Calculated properties

Crystal & System & Functional & Remark & Result \\
\hline
the reaction CH2C(O)O* → CHC(O)O* + H* on Ir(211) & - & harmonic transition-state theory on rev-vdW-DF2 & this method missed its lab check on barriers & log10 of the forward rate coefficient in s⁻¹ at 200 °C 7.9; log10 of the forward rate coefficient in s⁻¹ at 300 °C 8.9; log10 of the forward rate coefficient in s⁻¹ at 400 °C 9.7; log10 of the reverse rate constant in s⁻¹ at 300 °C, per site at unit coverages 6.4 \\
the reaction iPr-amd* + HCOOH* → HiPr-amd* + HCOO* on Cu(111) & HiPr-amd: N,N'-diisopropylacetamidine, iPr-amd: N,N'-diisopropylacetamidinate & harmonic transition-state theory on r2SCAN+rVV10//rev-vdW-DF2 & the same calculation in rev-vdW-DF2 missed its lab check on barriers & log10 of the forward rate constant in site⁻¹ s⁻¹ at 200 °C and unit coverages 11.4; log10 of the forward rate constant in site⁻¹ s⁻¹ at 300 °C and unit coverages 11.4; log10 of the forward rate constant in site⁻¹ s⁻¹ at 400 °C and unit coverages 11.4; log10 of the reverse rate constant in s⁻¹ at 300 °C, per site at unit coverages 7.0 \\
CH3O(a) → CH3(a) + O(a) on the Ru(10-15) facet & - & harmonic transition-state theory on optB88-vdW//rev-vdW-DF2 & the same calculation in rev-vdW-DF2 missed its lab check on barriers & log10 of the forward rate coefficient in s⁻¹ at 200 °C -1.3; log10 of the forward rate coefficient in s⁻¹ at 300 °C 1.2; log10 of the forward rate coefficient in s⁻¹ at 400 °C 3.0; log10 of the reverse rate constant in s⁻¹ at 300 °C, per site at unit coverages -7.0 \\
CH2CHC(a) → CHCHC(a) + H(a) on the Ni(111) facet & - & harmonic transition-state theory on RPBE//rev-vdW-DF2 & - & log10 of the forward rate coefficient in s⁻¹ at 200 °C 7.0; log10 of the forward rate coefficient in s⁻¹ at 300 °C 8.1; log10 of the forward rate coefficient in s⁻¹ at 400 °C 8.8; log10 of the reverse rate constant in s⁻¹ at 300 °C, per site at unit coverages 8.3 \\